Calculated properties

Within r²SCAN+rVV10, the ligand transfer F* + SiCl4 → Cl* + SiFCl3, which hands Cl to a top Al atom (originally bonded to 2 O and 2 F) on amorphous Al2O3 with 7.2 F per nm² (1.11 nm² cell) (remark: one patch of a glass that a learned potential made; the surface is metastable, as it has a lower form) is found to have a length of the Cl–Al bond formed in the reaction, in the product geometry of 2.08 Å.
Within r²SCAN+rVV10, the ligand transfer F* + AlCl(CH3)2 → Cl* + AlF(CH3)2, which hands Cl to a top Al atom (originally bonded to 5 F) on amorphous AlF3 (1.39 nm² cell) (remark: one site of one small amorphous model) is found to have a length of the Cl–Al bond formed in the reaction, in the product geometry of 2.08 Å.